- Mg3PtPd2Zn3 (P-62m, no. 189), Sn atom occupying a Zn lattice site, 1 in 9: r2SCAN+SOC (remark: doubtful: it includes the strain energy of another functional's geometry) substitution energy 0.07 eV
- CdSn2O2Br2, N atom occupying an O lattice site in a sheet, 16.7% N: r²SCAN thickness excluding van der Waals radii 4.059 Å, ⟨d_NN⟩ (dopant site, 4-fold coordination) 2.193 Å, ΔA_atom/A_atom 0.037 %
- ordered Sn0.4Ge0.6 (Cm, no. 8): r2SCAN+D3(BJ) density of states N(E) averaged over approximately E_F ± 0.4 eV 0.042 states/eV per atom
- CsCl2 (I4/mmm, no. 139), Sr atom occupying a Cs lattice site, 1 in 10: LDA (remark: doubtful) calculated largest energy gap near the Fermi level 0.931 eV
- ordered Y3Sc0.5Al0.5N4 (P2/m, no. 10), neutral Y vacancy defect (site 3 of 4), 32-atom cell, from the pure elements: SOGGA (remark: doubtful: it includes the strain energy of another functional's geometry) E_form 8.75 eV
- Li2CdGe (Fm-3m): r²SCAN lattice parameter along the a axis 6.379 Å
- Cs2H2SSe (P1), neutral H vacancy (next to 1 S), 36-atom cell, from the pure elements: PBEsol+D3(BJ) (remark: doubtful: it includes the strain energy of another functional's geometry) E_form 1.45 eV
- NbAu2Zn3 (P4/mmm, no. 123), (110) surface plane, 8.1 Å film: r2SCAN+SOC electron work function 4.49 eV
- HfPdNiAl (P-3m1): MACE-MPA-0 (machine-learned potential) arithmetic mean of the Voigt and Reuss shear moduli 59.00 GPa, Hill-averaged Young's modulus 157.3 GPa, elastic constant C11 237.2 GPa, elastic constant C12 112.6 GPa, elastic constant C13 107.2 GPa, elastic constant C33 288.3 GPa
- Pt2SSe2Te (P21), sheet, 3 layers: HSE12+SOC (remark: doubtful) IP 6.30 eV
- In2Si2O7 (C2/m), Rh substituting for In, 1 in 8: r²SCAN substitution energy 3.47 eV
- ordered Ga0.375Al0.625As (Cm, no. 8), neutral As-on-Ga antisite (site 2 of 2), 64-atom cell, from the pure elements: PBEsol E_form 1.95 eV
- Ca4Al3Si (Pmm2, no. 25), neutral Al-on-Si antisite, 32-atom cell: r²SCAN density of states N(E) averaged over approximately E_F ± 0.4 eV 0.571 states/eV per atom
- BaIrRhCu (R3m, no. 160): r²SCAN elastic constant C12 93.61 GPa, elastic constant C13 19.56 GPa, elastic constant C33 124.8 GPa, elastic constant C44 8.77 GPa, maximum spin magnetic moment on a single atom 0.523 μ_B, VRH Poisson's ratio 0.332
- ZrBr2I2 (P-1), V substituting for Zr, 1 in 6: r2SCAN+rVV10 net spin magnetic moment per cell 1 μ_B, maximum spin magnetic moment on a single atom 1.171 μ_B
- Hf2Pd2Au, slab model of the (001) surface, about 10 Å thick (on the ordered crystal's own axes): HISS calculated VBM–CBM gap 0.00 eV
- ordered Sn0.25Ge0.75Se0.125Te0.875 (P1, no. 1), Bi atom occupying a Te lattice site (site 3 of 7), 1 in 14: LDA calculated largest energy gap near the Fermi level 0.239 eV, calculated energy of the lowest unoccupied state relative to the highest occupied state 0.000 eV
- NbAu2 (P6/mmm, no. 191), Li atom occupying an Au lattice site, 1 in 18: HSE06 density of states N(E) averaged over approximately E_F ± 0.4 eV 0.260 states/eV per atom
- SrNi4P2, slab model of the (001) surface, about 9 Å thick (on the ordered crystal's own axes), with Ba for the outermost Sr: N12 electron work function 2.81 eV
- Pd5Bi2 (P-1, no. 2), neutral Pd vacancy defect (site 1 of 4), 28-atom cell, Bi-rich: HSE06 (remark: doubtful: it includes the strain energy of another functional's geometry) E_form 0.36 eV
- SrNi4SbAs2 (P4/mmm, no. 123), neutral O interstitial defect, 32-atom cell, from the pure elements: PBEsol E_form -1.47 eV
- Ta4AlC3 (P6_3/mmc, no. 194), Fe atom occupying a Ta lattice site (3-fold site), 4.17% Fe: r²SCAN lattice parameter along the a axis 3.119 Å, c lattice constant 24.04 Å, ⟨d_NN⟩ (dopant site, 3-fold coordination) 1.973 Å, relative change in volume per atom -0.859 %
- Y2ZnAl (Amm2, no. 38), Sn atom occupying a Zn lattice site, 1 in 6: HSE06 density of states N(E) averaged over approximately E_F ± 0.4 eV 0.692 states/eV per atom
- Ba5Sr4Mg (P4/mmm, no. 123), (101) surface plane, 12.9 Å film: r2SCAN+SOC (remark: doubtful) density of states N(E) averaged over approximately E_F ± 0.2 eV 1.594 states/eV per atom